DFT results

crystal; space group; case; lab value; theory; result
AlB3NP3; Pm; -; -; optB88-vdW; electronic density of states near the Fermi level (within about 0.2 eV) 0.073 states/eV per atom
PdIr3La2Si4; P-4m2; -; -; PBEsol; "electronic density of states near the Fermi level (within about 0.2 eV) 0.612 states/eV per atom; Hill-averaged shear modulus G_H 49.95 GPa; Young's modulus E in the Hill approximation 136.3 GPa; elastic stiffness coefficient c11 238.9 GPa; elastic stiffness coefficient c12 112.4 GPa; elastic stiffness coefficient c13 140.6 GPa"
Al6WTi; C2/m; +1% uniaxial strain along [100]; -; PBEsol; "electronic density of states near the Fermi level (within about 0.2 eV) 0.237 states/eV per atom; E_strain 1.114 meV per atom; uniaxial stress σ (positive in tension) 2.389 GPa"
GaPt6Ta; P4/mmm; -; -; HSE06; "electronic density of states near the Fermi level (within about 0.2 eV) 0.121 states/eV per atom; Hill-averaged shear modulus G_H 101.6 GPa; Young's modulus E in the Hill approximation 269.1 GPa; elastic stiffness coefficient c11 365.7 GPa; elastic stiffness coefficient c12 206.0 GPa; elastic stiffness coefficient c13 201.4 GPa"
PdFe3Mn; I4mm; -; -; r2SCAN; "electronic density of states near the Fermi level (within about 0.2 eV) 0.507 states/eV per atom; spin polarization around the Fermi energy -50.01 %; max. atomic spin moment m_s 3.761 μ_B"
Zr2FeSi2; C2/m; -; -; AM05; electronic density of states near the Fermi level (within about 0.2 eV) 0.566 states/eV per atom
LaSi4C4; P-6m2; -; -; PBEsol; electronic density of states near the Fermi level (within about 0.2 eV) 0.361 states/eV per atom
SrZn3Ga; I4mm; -; -; PBEsol; electronic density of states near the Fermi level (within about 0.2 eV) 0.450 states/eV per atom
Ga3Au5; P4/mmm; on the lattice of Au5Al3; -; HSE06; electronic density of states near the Fermi level (within about 0.2 eV) 0.241 states/eV per atom
GaB2NSb2; P3m1; -; -; r2SCAN; "electronic density of states near the Fermi level (within about 0.2 eV) 0.073 states/eV per atom; Hill-averaged shear modulus G_H 73.48 GPa; Young's modulus E in the Hill approximation 178.4 GPa; elastic stiffness coefficient c11 212.1 GPa; elastic stiffness coefficient c12 58.34 GPa; elastic stiffness coefficient c13 35.30 GPa"
Cr4W4Ta; I4/mmm; at 12 GPa; -; r2SCAN+rVV10; electronic density of states near the Fermi level (within about 0.2 eV) 0.490 states/eV per atom
Ga4NiCo2Y; R-3m; -; -; OFR2; electronic density of states near the Fermi level (within about 0.2 eV) 0.556 states/eV per atom
Sn4Au2Pd; R-3m; on the lattice of PdAu2In4; -; N12; electronic density of states near the Fermi level (within about 0.2 eV) 0.404 states/eV per atom
ZnNi6Zr; P-6m2; on the lattice of TiNi6Zn; -; HSE06; electronic density of states near the Fermi level (within about 0.2 eV) 0.385 states/eV per atom
Sn2NaAs2; R-3m; -1.5% uniaxial strain along [1-100]; -; PBEsol; "electronic density of states near the Fermi level (within about 0.2 eV) 0.320 states/eV per atom; E_strain 1.228 meV per atom; uniaxial stress σ (positive in tension) -1.024 GPa"
ordered Sr0.25Ca0.75Ni; P3m1; -; -; HISS; "electronic density of states near the Fermi level (within about 0.2 eV) 0.588 states/eV per atom; spin polarization around the Fermi energy -19.43 %; max. atomic spin moment m_s 0.529 μ_B"
Hf2MgN; R-3m; started as C2/m; -; MGGAC; "electronic density of states near the Fermi level (within about 0.2 eV) 0.456 states/eV per atom; average Fermi velocity 4.193 10⁵ m/s"
Ru5NbGe4; P4/mmm; -; -; WC; electronic density of states near the Fermi level (within about 0.2 eV) 0.445 states/eV per atom
S; Pm-3m; at 1.5 GPa; "S (Fddd) at ambient pressure: Young's modulus 19.5 GPa; S (orthorhombic, Fddd) at ambient pressure: shear modulus 5.3 GPa (single crystal, 298 K, isotropic average)"; PBEsol; "electronic density of states near the Fermi level (within about 0.2 eV) 0.440 states/eV per atom; Hill-averaged shear modulus G_H 18.74 GPa; Young's modulus E in the Hill approximation 53.04 GPa; elastic stiffness coefficient c11 159.0 GPa; elastic stiffness coefficient c12 76.34 GPa; elastic stiffness coefficient c44 10.33 GPa"
TaV2C2; C2/c; on the lattice of Zr2TaC2; -; r2SCAN; "electronic density of states near the Fermi level (within about 0.2 eV) 0.477 states/eV per atom; spin polarization around the Fermi energy -11.09 %; Hill-averaged shear modulus G_H 63.24 GPa; Young's modulus E in the Hill approximation 82.74 GPa; max. atomic spin moment m_s 1.461 μ_B; Hill-averaged Poisson ratio -0.346"
GeC; P3m1; -; -; r2SCAN; electronic density of states near the Fermi level (within about 0.2 eV) 0.181 states/eV per atom
InAg4Sc5; P4/mmm; -; -; PBEsol; electronic density of states near the Fermi level (within about 0.2 eV) 0.846 states/eV per atom
Nb4Ta2Mo; C2/m; at 9 GPa; -; PBEsol; electronic density of states near the Fermi level (within about 0.2 eV) 1.073 states/eV per atom
BiCoLa2Ca; Imma; -; -; r2SCAN; electronic density of states near the Fermi level (within about 0.2 eV) 0.603 states/eV per atom